DFT results

We ran LAK ΔSCF on r2SCAN geometries on an O atom (neighbours Zn at 1.92 Å (which has 4 O), Ga at 1.99 Å (5 O), In at 2.05 Å (4 O), Zn at 2.14 Å (5 O); 1.76 Å from the defect) at an O vacancy (charge +2; the missing O was bonded to 2 In and 2 Zn; nearest metals Zn at 1.6 Å, Zn at 1.9 Å, In at 2.5 Å, In at 2.6 Å and Ga at 3.0 Å) in amorphous InGaZnO4 (cooled at 270 K/ps) (remark: not checked against measurements; a learned potential made the glass; includes a lasting rearrangement of the glass; without the cell's charged background, about 0.2 eV higher per unit of positive charge) and found that its O 1s XPS binding energy shift vs. the mean over O atoms in the defect-free film is 0.28 eV.